Computed values

2×1-reconstructed Si(100) with both atoms of each dimer terminated by one Cl apiece, reaction Cl* + Si3H8 → SiH3* + SiH2(SiH3)Cl, 1.18 nm² supercell, gas pressure 10 Pa / transition-state theory on HSE06-D3(BJ)//r2SCAN+rVV10 (remark: r2SCAN+rVV10 missed its lab check on sticking probabilities; a higher saddle may lie on the way; a lower path may exist; other bonds change too; the saddle covers only part of the step) / log10 of the rate constant of the reaction from the adsorbed state in s⁻¹ (250 °C): -4.7
bare copper(111), tris(acetylacetonato)ruthenium adsorbed, cell footprint 1.48 nm² / optB88-vdW//r2SCAN+rVV10 (remark: not checked against measurements; a lower, reacted state exists) / molecular adsorption energy (negative if bound): -0.76 eV
a-HfO2 (6.7 OH/nm²), reaction O-H* + HfCp(OMe)3 → O-Hf(C5H5)(OMe)2* + MeOH (HfCp(OMe)3 = (cyclopentadienyl)trimethoxohafnium) at a full inhibitor layer of aniline (bound by aniline + OH* → C6H6N* + H2O; 4.2 per nm²), less one molecule per cell,, cell footprint 1.19 nm² / HSE06-D3(BJ)//r2SCAN+rVV10 (remark: not checked against measurements; one patch of a glass that a learned potential made; the top may be a constrained point on the way into the layer) / transition-state energy (relative to the separated reactants): -0.41 eV / shift of the transition-state energy by the inhibitor (inhibited less uninhibited surface, each at its best site): 1.53 eV
bare c-TaN(100) (distorted), reaction pyridine → C5H4N* + H* (by C-H scission, with the H going to the surface's N), cell footprint 1.54 nm² / optB88-vdW//r2SCAN+rVV10 (remark: not checked against measurements; a structure isn't fully relaxed; its electronic state is in doubt; the ideal slab's distortion is peculiar to this cell) / reaction energy (from the separated reactants to the adsorbed products, with the surface annealed): -1.31 eV
hydroxylated wurtzite ZnO(0001), with 5.6 bridging OH per nm², reaction O-H* + Ru(dmbd)(CO)3 → O-Ru(CO)3(dmbd·H)* (Ru(dmbd)(CO)3 = tricarbonyl(2,3-dimethylbutadiene)ruthenium), 1.08 nm² cell / optB88-vdW//r2SCAN+rVV10 (remark: not checked against measurements; the polar slab has an unscreened field) / reaction energy (from the separated reactants to the adsorbed products, with the surface annealed): -1.08 eV
O-terminated TiN(111) with 1 ML O on the sites of the next N layer and H on 1/3 of the O atoms, H2 adsorbed on a full inhibitor layer of trimethoxy(propyl)silane (bound by Si(nPr)(OMe)3 + H* → SiC5H13O2* + CH4O; 1.8 per nm²), cell footprint 1.62 nm² / transition-state theory on rev-vdW-DF2//r2SCAN+rVV10 (remark: r2SCAN+rVV10 missed its lab check on layers' densities and losses) / Arrhenius activation energy of molecular desorption (250 °C): 0.01 eV / log10 of the rate constant of molecular desorption in s⁻¹ (150 °C): 12.8 / log10 of the rate constant of molecular desorption in s⁻¹ (250 °C): 12.8 / log10 of the rate constant of molecular desorption in s⁻¹ (350 °C): 12.8 / log10 of the rate constant of molecular desorption in s⁻¹ (450 °C): 12.8
a-SiO2 (4.1 OH/nm²), reaction O-H* + Al(iBu)3 → O-Al(iBu)2* + isobutane (Al(iBu)3 = triisobutylaluminium) at a full inhibitor layer of (dimethylamino)trimethylsilane (bound by SiMe3(NMe2) + H* → SiC3H9* + C2H7N; 2.8 per nm²), less one molecule per cell,, cell footprint 1.45 nm² / optB88-vdW//r2SCAN+rVV10 (remark: not checked against measurements; one patch of a glass that a learned potential made; the slab has a lower form) / transition-state energy (relative to the separated reactants): -0.65 eV / activation barrier (from the adsorbed state): 0.70 eV / shift of the transition-state energy by the inhibitor (inhibited less uninhibited surface, each at its best site): 0.58 eV / reaction energy (from the separated reactants to the adsorbed products): -3.09 eV / reaction energy (from the separated reactants to the separated products): -2.53 eV
bare ruthenium(10-10), reaction Hf(NMe2)4 → C8H23HfN4* + H* (by C-H scission; Hf(NMe2)4 = tetrakis(dimethylamido)hafnium) at a full inhibitor layer of aniline (bound by aniline → C6H6N* + ½ H2; 3.3 per nm²), less one molecule per cell,, cell footprint 0.92 nm² / r2SCAN+rVV10 (remark: not checked against measurements; crowded by its periodic images; r2SCAN+rVV10's magnetism here may be an artefact) / activation barrier (from the adsorbed state): 0.58 eV
bare tungsten(110), reaction AlCl3 → AlCl2* + Cl* at a full inhibitor layer of aniline (bound by aniline → C6H6N* + ½ H2; 2.7 per nm²), less one molecule per cell,, 1.48 nm² supercell, gas pressure 10 Pa / transition-state theory on optB88-vdW//r2SCAN+rVV10 (remark: not checked against measurements; with estimated vibrations) / Arrhenius activation energy of the reaction from the adsorbed state (250 °C): 0.18 eV / log10 of the rate constant of the reaction from the adsorbed state in s⁻¹ (250 °C): 11.4 / log10 of the reverse rate constant in s⁻¹ (250 °C): 12.1 / log10 of the forward rate per site in s⁻¹, ignoring the reverse reaction (250 °C): 4.3
(0001) surface of cobalt with all fcc hollow sites occupied by hydrogen atoms, reaction MoO2Cl2 → MoOCl2* + O*, cell footprint 0.84 nm² / rev-vdW-DF2//r2SCAN+rVV10 (remark: r2SCAN+rVV10 missed its lab check on barriers; from a constrained structure, not a true saddle) / activation barrier (from the adsorbed state): 2.60 eV / transition-state energy (relative to the separated reactants): 2.23 eV
F/NH-terminated amorphous Si3N4 (4.3 F nm⁻², 4.3 NH nm⁻²), reaction F* + Hf(NEtMe)4 → NEtMe* + HfF(NEtMe)3 (Hf(NEtMe)4 = tetrakis(ethylmethylamido)hafnium), cell footprint 1.16 nm² / optB88-vdW//r2SCAN+rVV10 (remark: r2SCAN+rVV10 missed its lab check on barriers; crowded by its periodic images; its edge-sharing tetrahedra may be unusually reactive; one patch of a glass that a learned potential made; the slab has a lower form) / activation barrier (from the adsorbed state): 0.95 eV / transition-state energy (relative to the separated reactants): -0.58 eV
chlorine-passivated Si0.5Ge0.5(100)-(2×1) surface with a single Cl on every dimer atom, reaction SiH3Cl → SiH3* + Cl* (opening one of the surface's Si-Ge bonds), cell footprint 1.22 nm² / ωB97M-V//r2SCAN+rVV10 (remark: r2SCAN+rVV10 missed its lab check on barriers; a lower path may exist; one random arrangement of the alloy) / activation barrier (from the adsorbed state): 2.34 eV / transition-state energy (relative to the separated reactants): 2.11 eV
bare molybdenum(110), (cyclopentadienyl)indium adsorbed on a full inhibitor layer of butanethiol (bound by BuSH → C4H9S* + ½ H2; 5.9 per nm²), 1.54 nm² supercell, gas pressure 10 Pa / transition-state theory on rev-vdW-DF2//r2SCAN+rVV10 (remark: not checked against measurements; with estimated vibrations) / log10 of the equilibrium fractional coverage by the intact molecule, ignoring reactions (250 °C): -10.6
clean CoSi2(111) whose top three atomic planes are Si, Co and Si, in that order, reaction MoO2Cl2 → MoO2Cl* + Cl* at a full inhibitor layer of butanethiol (bound by BuSH → C4H9S* + H*; 3.6 per nm²), less one molecule per cell,, cell footprint 1.10 nm² / rev-vdW-DF2//r2SCAN+rVV10 (remark: not checked against measurements) / transition-state energy (relative to the separated reactants): -1.68 eV / activation barrier (from the adsorbed state): 0.29 eV / shift of the transition-state energy by the inhibitor (inhibited less uninhibited surface, each at its best site): 0.87 eV / reaction energy (from the separated reactants to the adsorbed products): -1.77 eV
hydroxylated monoclinic ZrO2(-111) with 4.5 bridging OH nm⁻², tetrakis(dimethylamido)zirconium adsorbed on a full inhibitor layer of aniline (bound by aniline + OH* → C6H6N* + H2O; 2.3 per nm²), less one molecule per cell,, cell footprint 1.33 nm² / transition-state theory on rev-vdW-DF2//r2SCAN+rVV10 (remark: not checked against measurements; with estimated vibrations) / Arrhenius activation energy of molecular desorption (250 °C): 1.50 eV / log10 of the rate constant of molecular desorption in s⁻¹ (150 °C): 7.4 / log10 of the rate constant of molecular desorption in s⁻¹ (250 °C): 10.8